Formula & Symmetry & System & Method & Remark & Result \\
\hline
Ca$_4$Al$_6$O$_{13}$ (tetracalcium trialuminate) & I-43m & - & GW (G₀W₀@HSE06) & - & calculated largest energy gap near the Fermi level 6.894 eV; calculated E$_{gap}$ (HOMO-LUMO) 6.894 eV \\
In$_2$Au$_3$Pt & C2/m & - & r²SCAN+SOC & - & density of electronic states g(E) within roughly 0.4 eV on either side of the Fermi level 0.315 states/eV per atom \\
NbVB & I4/mmm & - & rVV10+SOC & - & lowest q = 0 optical phonon frequency ν$_{opt}$ (minus sign if imaginary) 183.8 1/cm \\
RhSi$_3$As$_2$ & P1 & ruthenium-on-rhodium substitution (Ru$_{\mathrm{Rh}}$) (site 1 of 2), on 1 of 6 sublattice sites & HSE06 hybrid DFT & doubtful: it includes the strain energy of another functional's geometry & energy of substitution 1.34 eV \\
Mg4ZnSn3 & P4/mmm & (110) surface, 9.1 Å film & HSE06 hybrid DFT & - & calculated band gap 0.00 eV \\
TaBiBa$_2$O$_6$ & R-3 & lead-on-bismuth substitution (Pb$_{\mathrm{Bi}}$), on 1 of 4 sublattice sites & TASK & doubtful & total spin moment per cell 0.408 μ_B; largest local spin magnetic moment μ$_{spin}$ 0.114 μ_B \\
Na2UF6 & P321 & - & r2SCAN meta-GGA & - & largest local spin magnetic moment μ$_{spin}$ 1.945 μ_B \\
Pb4Cd2Sn2AsTe7 & P1 & close pair & DFT-LDA & doubtful: the reference from which the result counts may be unsound & defect pairing energy (negative when pairing is favourable) 0.106 eV \\
BiSn$_3$LiTe$_5$ & R3m & - & HSE06 hybrid DFT & - & unit-cell edge length a 4.436 Å; cell parameter along the c axis 55.40 Å; ρ 6.386 g/cc; mean NN distance 3.067 Å; separation of the closest pair of atoms 3.038 Å \\
TiSc$_4$As$_5$ & I4/m & - & N12 & - & density of electronic states g(E) within roughly 0.4 eV on either side of the Fermi level 0.372 states/eV per atom \\
lithium niobate-type magnesium titanate & - & arsenic-on-titanium substitution (As$_{\mathrm{Ti}}$), on 1 of 8 sublattice sites & r2SCAN meta-GGA & doubtful: two programs disagree under PBEsol & total spin moment per cell 1 μ_B \\
ThNa$_2$K$_2$O$_4$ & C2/m & (001) surface, thickness t = 14.2 Å & rMS-RPBEl & - & E$_{vac}$ − E$_{VBM}$ 2.40 eV \\
W$_2$N$_3$ (ditungsten trinitride) & Cm & manganese-on-tungsten substitution (Mn$_{\mathrm{W}}$) (site 1 of 3), on 1 of 12 sublattice sites & r²SCAN+rVV10 & - & density of electronic states g(E) within roughly 0.4 eV on either side of the Fermi level 0.287 states/eV per atom \\
AuBa$_2$P & R3m & - & DFT (PBEsol) & - & bulk modulus B 29 GPa \\
L21 Ni$_2$MgSb & - & - & r²SCAN+rVV10 & - & E$_f$ -0.21 eV/atom \\
Mo3S2SeTe3 & Cm & sheet, 2 layers & mTASK & doubtful & E$_{vac}$ − E$_{VBM}$ 5.33 eV \\
ZrHf$_4$C$_2$N$_3$ & C2/m & - & PET-OMAD-S (machine-learned potential) & - & E$_f$ -1.63 eV/atom \\
NaFeF$_3$ (sodium iron trifluoride) & Pnma & (100) surface, thickness t = 8.5 Å & r2SCAN meta-GGA & - & total magnetic moment per atom 0.80 μ_B/atom \\
ScLiI$_4$ & C2/m & 2D slab, 4-layer stack & DFT-LDA & doubtful & conduction-band effective mass 0.66 m_0 \\
MoRh3Al2 & P4/mmm & (110) surface, 8.1 Å film & r²SCAN-L & - & calculated band gap 0.00 eV \\
Ga$_2$Zn$_4$CaSr$_5$ & P3m1 & - & DFT (PBEsol) & - & density of electronic states g(E) within roughly 0.4 eV on either side of the Fermi level 0.629 states/eV per atom; Ca$_3$Zn$_2$Ga–Sr$_3$Zn$_2$Ga mixing energy (P-3m1 endmembers as reference) 5.825 meV/atom \\
ilmenite-type magnesium metasilicate & - & gold-on-silicon substitution (Au$_{\mathrm{Si}}$), x_Au = 12.5% & HSE06 hybrid DFT & - & unit-cell edge length a 4.805 Å; cell parameter along the c axis 13.62 Å; mean distance between the dopant and its 6 nearest neighbours 2.035 Å; relative change in mean atomic volume 3.812 % \\
Al$_2$Cu$_2$NiPtTi$_2$ & P-4m2 & - & DFT (PBEsol) & - & density of electronic states g(E) within roughly 0.4 eV on either side of the Fermi level 0.480 states/eV per atom \\
palmierite-type Ba3Nb2O8 & R-3m & Sn substituting for Nb, 1 in 4 & AM05 & - & total spin moment per cell 1 μ_B; largest local spin magnetic moment μ$_{spin}$ 0.223 μ_B \\